First-principles data

| compound | system | theory | remark | distance of the Be atom from the lattice site, charge +1 [angstrom] |
|---|---|---|---|---|
| sapphire (alumina) | point defect Be(Al) | DD-RSH-CAM | this charge state isn't settled | 0.82 |